[r2SCAN] orthorhombic Sr2IrRuFe2Sn4 (C222) (remark: doubtful): E_f = -0.21 eV per atom